Calculated properties

At the r²SCAN level, Mo2S (space group P4/nmm, #129) shows a shear modulus of elasticity of 38 GPa and a Young's modulus of elasticity of 98 GPa.
According to r²SCAN, NaIO3 (space group R3c, #161) has a shear modulus of elasticity of 21 GPa and a Young's modulus of elasticity of 52 GPa.
According to r2SCAN+rVV10, Mg5N2S2 (space group P-3m1) has a shear modulus of elasticity of 27 GPa and a Young's modulus of elasticity of 75 GPa.
According to r²SCAN, LaAlWO6 (space group P312) has a shear modulus of elasticity of 59 GPa and a Young's modulus of elasticity of 157 GPa.
At the r²SCAN level, Ga3Ni4Sc13 (space group P4_2/nmc, #137) shows a shear modulus of elasticity of 33 GPa and a Young's modulus of elasticity of 86 GPa.
According to r²SCAN, Ba3Ru4O12 (space group Im-3m) has a shear modulus of elasticity of 107 GPa and a Young's modulus of elasticity of 268 GPa.
According to GGA-PBEsol, ordered Mg0.5Cd0.5 (space group P4/mmm, #123) has a shear modulus of elasticity of 15 GPa and a Young's modulus of elasticity of 41 GPa.
At the r²SCAN level, Fe2ThP2 (space group P3_221, #154) shows a shear modulus of elasticity of 71 GPa and a Young's modulus of elasticity of 183 GPa.
According to r²SCAN, CoFeMnSi (space group P4_2/mmc, #131) has a shear modulus of elasticity of 125 GPa and a Young's modulus of elasticity of 319 GPa.
According to GGA-PBEsol, Ti8O5N3F8 (space group P4/mmm) has a shear modulus of elasticity of 117 GPa and a Young's modulus of elasticity of 296 GPa.
According to r2SCAN+rVV10, In2ZnGeN4 (space group I-42m, #121) has a shear modulus of elasticity of 71 GPa and a Young's modulus of elasticity of 186 GPa.
According to r2SCAN+U, HfVO4 (space group C2/m) has a shear modulus of elasticity of 53 GPa and a Young's modulus of elasticity of 143 GPa.
According to r²SCAN, VLiS2 (space group P31m, #157) has a shear modulus of elasticity of 45 GPa and a Young's modulus of elasticity of 112 GPa.
At the r²SCAN level, MnGeO4 (space group Pmmm) shows a shear modulus of elasticity of 139 GPa and a Young's modulus of elasticity of 353 GPa.
According to r2SCAN+U, Ni2Sr3O5 (space group Immm, #71) has a shear modulus of elasticity of 76 GPa and a Young's modulus of elasticity of 189 GPa.
At the r²SCAN level, Cu2RhHf (space group I4/mmm, #139) shows a shear modulus of elasticity of 61 GPa and a Young's modulus of elasticity of 164 GPa.
At the r²SCAN level, CoTaGe (space group F-43m, #216) shows a shear modulus of elasticity of 115 GPa and a Young's modulus of elasticity of 291 GPa.
According to r2SCAN+rVV10, Al7Sn2GeSiSb7 (space group P3m1) has a shear modulus of elasticity of 33 GPa and a Young's modulus of elasticity of 83 GPa.
According to r2SCAN+rVV10, AlGaAgKO4 (space group P2_1, #4) has a shear modulus of elasticity of 30 GPa and a Young's modulus of elasticity of 80 GPa.
At the r2SCAN+rVV10 level, chalcopyrite AlCuSe2 shows a shear modulus of elasticity of 31 GPa and a Young's modulus of elasticity of 82 GPa.
According to r²SCAN, BeRu4Si2 (space group Pnma, #62) has a shear modulus of elasticity of 107 GPa and a Young's modulus of elasticity of 283 GPa.
According to r2SCAN+U, VIrO4 (space group I4_1md, #109) has a shear modulus of elasticity of 113 GPa and a Young's modulus of elasticity of 297 GPa.
At the r²SCAN level, V4ZnSe8 (space group F-43m, #216) shows a shear modulus of elasticity of 39 GPa and a Young's modulus of elasticity of 96 GPa.
According to r2SCAN+U, Cu8PbSr3O8 (space group P-1, #2) has a shear modulus of elasticity of 20 GPa and a Young's modulus of elasticity of 55 GPa.